Calculated properties

With scalar-relativistic LDA, we obtain for an isolated pair of neutral Cu and Rh atoms (lowest electronic state found, relative to the separate atoms) (remark: not checked against measurements) a two-body interaction energy at 1.3 Å separation of 26.69 eV, a two-body interaction energy at 1.4 Å separation of 15.23 eV, a two-body interaction energy at 1.5 Å separation of 8.098 eV, a two-body interaction energy at 1.6 Å separation of 3.642 eV, a two-body interaction energy at 1.8 Å separation of -0.921 eV and a two-body interaction energy at 2 Å separation of -2.622 eV.
With scalar-relativistic MP2, we obtain for an isolated F⁰–Pb⁰ atom pair (lowest-lying state found, measured from the free-atom dissociation limit) (remark: not checked against measurements; lacks spin-orbit coupling, which matters here) a two-body interaction energy at 1.5 Å separation of 2.722 eV, a two-body interaction energy at 1.6 Å separation of -0.772 eV and a two-body interaction energy at 1.8 Å separation of -4.010 eV.
Calculations on an isolated He⁰–Sc⁰ atom pair (lowest-lying state found, measured from the free-atom dissociation limit) with scalar-relativistic LDA (remark: not checked against measurements) yield a two-body interaction energy at 0.05 Å separation of 8560.3 eV, a two-body interaction energy at 0.07 Å separation of 5456.0 eV, a two-body interaction energy at 0.1 Å separation of 3250.1 eV, a two-body interaction energy at 0.125 Å separation of 2300.5 eV, a two-body interaction energy at 0.15 Å separation of 1715.1 eV and a two-body interaction energy at 0.2 Å separation of 1054.5 eV.
With scalar-relativistic Hartree-Fock, we obtain for an isolated neutral Ge–Ge atom pair (lowest-lying state found, measured from the free-atom dissociation limit) (remark: not checked against measurements) a two-body interaction energy at 0.6 Å separation of 902.0 eV, a two-body interaction energy at 0.7 Å separation of 532.5 eV, a two-body interaction energy at 0.8 Å separation of 300.7 eV, a two-body interaction energy at 0.9 Å separation of 173.9 eV, a two-body interaction energy at 1 Å separation of 105.0 eV and a two-body interaction energy at 1.1 Å separation of 65.80 eV.
With scalar-relativistic ωB97M-V, we obtain for an isolated Nb⁰–In⁰ atom pair (lowest-lying state found, measured from the free-atom dissociation limit) (remark: not checked against measurements) a two-body interaction energy at 2.4 Å separation of -0.833 eV.
Calculations on an isolated La⁰–Pt⁰ atom pair (lowest-lying state found, measured from the free-atom dissociation limit) with scalar-relativistic ωB97M-V (remark: not checked against measurements) yield a two-body interaction energy at 0.4 Å separation of 9163.7 eV, a two-body interaction energy at 0.45 Å separation of 6400.7 eV, a two-body interaction energy at 0.5 Å separation of 4620.4 eV, a two-body interaction energy at 0.6 Å separation of 2551.1 eV, a two-body interaction energy at 0.7 Å separation of 1461.0 eV and a two-body interaction energy at 0.8 Å separation of 875.9 eV.
With scalar-relativistic ωB97M-V, we obtain for an isolated Cr⁰–Te⁰ atom pair (lowest-lying state found, measured from the free-atom dissociation limit) (remark: not checked against measurements) a two-body interaction energy at 2.2 Å separation of -1.642 eV.
Calculations on an isolated F⁰–Ga⁰ atom pair (lowest-lying state found, measured from the free-atom dissociation limit) with scalar-relativistic Hartree-Fock (remark: not checked against measurements) yield a two-body interaction energy at 0.15 Å separation of 9414.2 eV, a two-body interaction energy at 0.2 Å separation of 5362.1 eV, a two-body interaction energy at 0.25 Å separation of 3397.7 eV, a two-body interaction energy at 0.3 Å separation of 2283.3 eV, a two-body interaction energy at 0.35 Å separation of 1536.0 eV and a two-body interaction energy at 0.4 Å separation of 1059.1 eV.
With scalar-relativistic ωB97M-V, we obtain for an isolated Cl⁰–Ge⁰ atom pair (lowest-lying state found, measured from the free-atom dissociation limit) (remark: not checked against measurements) a two-body interaction energy at 0.5 Å separation of 1069.9 eV, a two-body interaction energy at 0.6 Å separation of 583.1 eV, a two-body interaction energy at 0.7 Å separation of 334.7 eV, a two-body interaction energy at 0.8 Å separation of 206.0 eV, a two-body interaction energy at 0.9 Å separation of 133.1 eV and a two-body interaction energy at 1 Å separation of 87.68 eV.
With scalar-relativistic Hartree-Fock, we obtain for an isolated Cu⁰–In⁰ atom pair (lowest-lying state found, measured from the free-atom dissociation limit) (remark: not checked against measurements) a two-body interaction energy at 0.7 Å separation of 651.9 eV, a two-body interaction energy at 0.8 Å separation of 400.1 eV, a two-body interaction energy at 0.9 Å separation of 253.5 eV, a two-body interaction energy at 1 Å separation of 162.9 eV, a two-body interaction energy at 1.1 Å separation of 103.7 eV and a two-body interaction energy at 1.2 Å separation of 65.63 eV.
With scalar-relativistic ωB97M-V, we obtain for an isolated F⁰–Sr⁰ atom pair (lowest-lying state found, measured from the free-atom dissociation limit) (remark: not checked against measurements) a two-body interaction energy at 1 Å separation of 50.02 eV, a two-body interaction energy at 1.1 Å separation of 30.28 eV, a two-body interaction energy at 1.2 Å separation of 18.02 eV, a two-body interaction energy at 1.3 Å separation of 9.938 eV, a two-body interaction energy at 1.4 Å separation of 4.416 eV and a two-body interaction energy at 1.5 Å separation of 0.626 eV.
Calculations on an isolated He⁰–Sn⁰ atom pair (lowest-lying state found, measured from the free-atom dissociation limit) with scalar-relativistic CCSD(T) (remark: not checked against measurements) yield a two-body interaction energy at 0.8 Å separation of 55.87 eV, a two-body interaction energy at 0.9 Å separation of 35.71 eV, a two-body interaction energy at 1 Å separation of 22.87 eV, a two-body interaction energy at 1.1 Å separation of 14.74 eV, a two-body interaction energy at 1.2 Å separation of 9.599 eV and a two-body interaction energy at 1.3 Å separation of 6.327 eV.
Calculations on an isolated pair of neutral Mn and Br atoms (lowest electronic state found, relative to the separate atoms) with scalar-relativistic Hartree-Fock (remark: not checked against measurements) yield a two-body interaction energy at 0.25 Å separation of 9155.5 eV, a two-body interaction energy at 0.3 Å separation of 6007.0 eV, a two-body interaction energy at 0.35 Å separation of 4107.0 eV, a two-body interaction energy at 0.4 Å separation of 2785.8 eV, a two-body interaction energy at 0.45 Å separation of 1955.2 eV and a two-body interaction energy at 0.5 Å separation of 1421.5 eV.
Calculations on an isolated pair of neutral C and Zr atoms (lowest electronic state found, relative to the separate atoms) with scalar-relativistic Hartree-Fock (remark: not checked against measurements) yield a two-body interaction energy at 1.5 Å separation of 0.250 eV.
With scalar-relativistic ωB97M-V, we obtain for an isolated Ar⁰–Ba⁰ atom pair (lowest-lying state found, measured from the free-atom dissociation limit) (remark: not checked against measurements) a two-body interaction energy at 1.2 Å separation of 93.43 eV, a two-body interaction energy at 1.3 Å separation of 66.41 eV, a two-body interaction energy at 1.4 Å separation of 48.14 eV, a two-body interaction energy at 1.5 Å separation of 34.65 eV, a two-body interaction energy at 1.6 Å separation of 25.02 eV and a two-body interaction energy at 1.8 Å separation of 13.19 eV.
With scalar-relativistic ωB97M-V, we obtain for an isolated Mg⁰–Si⁰ atom pair (lowest-lying state found, measured from the free-atom dissociation limit) (remark: not checked against measurements) a two-body interaction energy at 0.35 Å separation of 1111.2 eV, a two-body interaction energy at 0.4 Å separation of 811.8 eV, a two-body interaction energy at 0.45 Å separation of 619.9 eV, a two-body interaction energy at 0.5 Å separation of 490.8 eV, a two-body interaction energy at 0.6 Å separation of 288.4 eV and a two-body interaction energy at 0.7 Å separation of 169.1 eV.
Calculations on an isolated Ar⁰–Cd⁰ atom pair (lowest-lying state found, measured from the free-atom dissociation limit) with scalar-relativistic MP2 (remark: not checked against measurements) yield a two-body interaction energy at 2.4 Å separation of 1.108 eV, a two-body interaction energy at 2.6 Å separation of 0.601 eV, a two-body interaction energy at 2.8 Å separation of 0.315 eV, a two-body interaction energy at 3 Å separation of 0.152 eV, a two-body interaction energy at 3.25 Å separation of 0.047 eV and a two-body interaction energy at 3.5 Å separation of 0.000 eV.
Calculations on an isolated Tl⁰–Bi⁰ atom pair (lowest-lying state found, measured from the free-atom dissociation limit) with scalar-relativistic CCSD(T) (remark: not checked against measurements; lacks spin-orbit coupling, which matters here) yield a two-body interaction energy at 2 Å separation of 5.224 eV, a two-body interaction energy at 2.2 Å separation of 1.624 eV, a two-body interaction energy at 2.4 Å separation of -0.053 eV and a two-body interaction energy at 2.6 Å separation of -0.829 eV.
With scalar-relativistic r2SCAN, we obtain for an isolated He⁰–Mn⁰ atom pair (lowest-lying state found, measured from the free-atom dissociation limit) (remark: not checked against measurements) a two-body interaction energy at 3.25 Å separation of 0.055 eV.
With scalar-relativistic PBE0, we obtain for an isolated B⁰–Xe⁰ atom pair (lowest-lying state found, measured from the free-atom dissociation limit) (remark: not checked against measurements) a two-body interaction energy at 1 Å separation of 67.32 eV, a two-body interaction energy at 1.1 Å separation of 46.03 eV, a two-body interaction energy at 1.2 Å separation of 31.20 eV, a two-body interaction energy at 1.3 Å separation of 21.01 eV, a two-body interaction energy at 1.4 Å separation of 14.15 eV and a two-body interaction energy at 1.5 Å separation of 9.597 eV.
Calculations on an isolated As⁰–Nb⁰ atom pair (lowest-lying state found, measured from the free-atom dissociation limit) with scalar-relativistic Hartree-Fock (remark: not checked against measurements) yield a two-body interaction energy at 1.3 Å separation of 47.68 eV, a two-body interaction energy at 1.4 Å separation of 31.33 eV, a two-body interaction energy at 1.5 Å separation of 20.63 eV, a two-body interaction energy at 1.6 Å separation of 13.53 eV, a two-body interaction energy at 1.8 Å separation of 5.209 eV and a two-body interaction energy at 2 Å separation of 1.533 eV.
Calculations on an isolated pair of neutral Sb and Hf atoms (lowest electronic state found, relative to the separate atoms) with scalar-relativistic Hartree-Fock (remark: not checked against measurements) yield a two-body interaction energy at 0.9 Å separation of 447.9 eV and a two-body interaction energy at 1 Å separation of 287.2 eV.
With scalar-relativistic r2SCAN, we obtain for an isolated Zn⁰–Ta⁰ atom pair (lowest-lying state found, measured from the free-atom dissociation limit) (remark: not checked against measurements) a two-body interaction energy at 0.35 Å separation of 7719.1 eV, a two-body interaction energy at 0.4 Å separation of 5197.6 eV, a two-body interaction energy at 0.45 Å separation of 3629.2 eV, a two-body interaction energy at 0.5 Å separation of 2603.2 eV, a two-body interaction energy at 0.6 Å separation of 1389.8 eV and a two-body interaction energy at 0.7 Å separation of 754.3 eV.
With scalar-relativistic MP2, we obtain for an isolated Cu⁰–Re⁰ atom pair (lowest-lying state found, measured from the free-atom dissociation limit) (remark: not checked against measurements; lacks spin-orbit coupling, which matters here) a two-body interaction energy at 1.3 Å separation of 36.21 eV, a two-body interaction energy at 1.4 Å separation of 22.97 eV, a two-body interaction energy at 1.6 Å separation of 9.102 eV, a two-body interaction energy at 1.8 Å separation of 2.822 eV, a two-body interaction energy at 2 Å separation of 0.211 eV and a two-body interaction energy at 2.2 Å separation of -0.797 eV.
With scalar-relativistic LDA, we obtain for an isolated Ni⁰–Re⁰ atom pair (lowest-lying state found, measured from the free-atom dissociation limit) (remark: not checked against measurements) a two-body interaction energy at 0.35 Å separation of 7453.6 eV, a two-body interaction energy at 0.4 Å separation of 5019.8 eV, a two-body interaction energy at 0.45 Å separation of 3500.1 eV, a two-body interaction energy at 0.5 Å separation of 2507.1 eV, a two-body interaction energy at 0.6 Å separation of 1336.4 eV and a two-body interaction energy at 0.7 Å separation of 720.1 eV.
With scalar-relativistic CCSD(T), we obtain for an isolated Ge⁰–Sn⁰ atom pair (lowest-lying state found, measured from the free-atom dissociation limit) (remark: not checked against measurements) a two-body interaction energy at 1.4 Å separation of 27.47 eV, a two-body interaction energy at 1.5 Å separation of 17.24 eV, a two-body interaction energy at 1.6 Å separation of 10.47 eV, a two-body interaction energy at 1.8 Å separation of 2.952 eV, a two-body interaction energy at 2 Å separation of -0.267 eV and a two-body interaction energy at 2.2 Å separation of -1.788 eV.
Calculations on an isolated Li⁰–Kr⁰ atom pair (lowest-lying state found, measured from the free-atom dissociation limit) with scalar-relativistic r2SCAN (remark: not checked against measurements) yield a two-body interaction energy at 1.4 Å separation of 8.111 eV, a two-body interaction energy at 1.5 Å separation of 5.570 eV, a two-body interaction energy at 1.6 Å separation of 3.817 eV, a two-body interaction energy at 1.8 Å separation of 1.799 eV, a two-body interaction energy at 2 Å separation of 0.871 eV and a two-body interaction energy at 2.2 Å separation of 0.450 eV.
Calculations on an isolated Ne⁰–Hg⁰ atom pair (lowest-lying state found, measured from the free-atom dissociation limit) with scalar-relativistic r2SCAN (remark: not checked against measurements) yield a two-body interaction energy at 0.25 Å separation of 7691.1 eV, a two-body interaction energy at 0.3 Å separation of 4935.6 eV, a two-body interaction energy at 0.35 Å separation of 3324.5 eV, a two-body interaction energy at 0.4 Å separation of 2330.5 eV, a two-body interaction energy at 0.45 Å separation of 1676.2 eV and a two-body interaction energy at 0.5 Å separation of 1225.4 eV.
With scalar-relativistic Hartree-Fock, we obtain for an isolated K⁰–Hg⁰ atom pair (lowest-lying state found, measured from the free-atom dissociation limit) (remark: not checked against measurements) a two-body interaction energy at 0.3 Å separation of 8748.0 eV, a two-body interaction energy at 0.35 Å separation of 5895.8 eV, a two-body interaction energy at 0.4 Å separation of 4083.0 eV, a two-body interaction energy at 0.45 Å separation of 2896.0 eV, a two-body interaction energy at 0.5 Å separation of 2108.5 eV and a two-body interaction energy at 0.6 Å separation of 1196.8 eV.
With scalar-relativistic PBE0, we obtain for an isolated Li⁰–Ba⁰ atom pair (lowest-lying state found, measured from the free-atom dissociation limit) (remark: not checked against measurements) a two-body interaction energy at 0.1 Å separation of 11097.1 eV, a two-body interaction energy at 0.125 Å separation of 7682.1 eV, a two-body interaction energy at 0.15 Å separation of 5622.2 eV, a two-body interaction energy at 0.2 Å separation of 3318.8 eV, a two-body interaction energy at 0.25 Å separation of 2093.1 eV and a two-body interaction energy at 0.3 Å separation of 1388.7 eV.
With scalar-relativistic PBE0, we obtain for an isolated pair of neutral Se and Os atoms (lowest electronic state found, relative to the separate atoms) (remark: not checked against measurements; lacks spin-orbit coupling, which matters here) a two-body interaction energy at 1.8 Å separation of -0.080 eV and a two-body interaction energy at 2 Å separation of -3.083 eV.
Calculations on an isolated Cl⁰–Au⁰ atom pair (lowest-lying state found, measured from the free-atom dissociation limit) with scalar-relativistic PBE0 (remark: not checked against measurements) yield a two-body interaction energy at 0.3 Å separation of 7819.5 eV, a two-body interaction energy at 0.35 Å separation of 5259.1 eV, a two-body interaction energy at 0.4 Å separation of 3648.2 eV, a two-body interaction energy at 0.45 Å separation of 2583.1 eV, a two-body interaction energy at 0.5 Å separation of 1871.0 eV and a two-body interaction energy at 0.6 Å separation of 1049.0 eV.